Simulation summary

## initially bare Si(111), with adatoms and rest atoms (2×2), after adsorbing 7.8 HCl per nm², reaction HCl(g) → HCl(surface, split or whole), 1.53 nm² cell
r²SCAN+rVV10 results
remark: this method missed its lab check on metals; a rebuilt layer, which a real surface needn't reach
coverage-averaged reaction energy, 0 → this coverage: -1.86 eV
ΔE_r averaged over the coverage interval starting at 5.9 nm⁻² and ending at this coverage: -0.47 eV

## diamond(111), with one H on each top C atom, after adsorbing 13.7 H per nm², reaction H(g) → H(surface), 0.88 nm² surface cell
RPBE//r²SCAN+rVV10 results
remark: r2SCAN+rVV10 missed its lab check on metals; a rebuilt layer, which a real surface needn't reach
coverage-averaged reaction energy, 0 → this coverage: -2.45 eV

## Ge(110)–H (one H per surface Ge) after uptake of 26.5 O per nm², reaction H2O(g) → O(surface) + H2(g), 1.36 nm² surface cell
r²SCAN+rVV10 results
remark: this method missed its lab check on metals; a rebuilt layer, which a real surface needn't reach
coverage-averaged reaction energy, 0 → this coverage: -0.16 eV

## HBr/α-MoO3(010) adsorption system (5.4 molecules nm⁻², initially clean surface), reaction HBr(g) → HBr(surface, split or whole), 1.29 nm² surface cell
r²SCAN+rVV10 results
remark: not checked against measurements; a rebuilt layer, which a real surface needn't reach; the slab may be too thin
coverage-averaged reaction energy, 0 → this coverage: -0.43 eV
ΔE_r averaged over the coverage interval starting at 3.1 nm⁻² and ending at this coverage: -0.44 eV

## clean Rh(100) surface after uptake of 10.5 I atoms/nm², reaction 1/2 I2(g) → I(surface), 1.15 nm² surface cell
r²SCAN+rVV10 results
remark: this method missed its lab check; a rebuilt layer, which a real surface needn't reach; its electronic state is in doubt; r2SCAN+rVV10's magnetism here may be an artefact
coverage-averaged reaction energy, 0 → this coverage: -1.81 eV
ΔE_r averaged over the coverage interval starting at 7.0 nm⁻² and ending at this coverage: -0.63 eV

## Cl-covered In0.5Ga0.5As(110) at a coverage of 8.2 Cl atoms/nm², starting from the clean surface, reaction HCl(g) → Cl(surface) + 1/2 H2(g), 1.46 nm² surface cell
r²SCAN+rVV10 results
remark: this method missed its lab check on metals; a rebuilt layer, which a real surface needn't reach; the alloy is an ordered stand-in
coverage-averaged reaction energy, 0 → this coverage: -0.87 eV

## InGaZnO4 (amorphous, initially bare) after HCl adsorption to a surface coverage of 7.7 per square nanometer, reaction HCl(g) → HCl(surface, split or whole), 1.16 nm² surface cell
RPBE//r²SCAN+rVV10 results
remark: not checked against measurements; a rebuilt layer, which a real surface needn't reach; one patch of a glass that a learned potential made
ΔE_r averaged over the coverage interval starting at 6.0 nm⁻² and ending at this coverage: -0.34 eV

## initially bare Al(100), after adsorbing 0.8 S per nm², reaction H2S(g) → S(surface) + H2(g), 1.27 nm² cell
r²SCAN+rVV10 results
remark: this method missed its lab check
coverage-averaged reaction energy, 0 → this coverage: -1.60 eV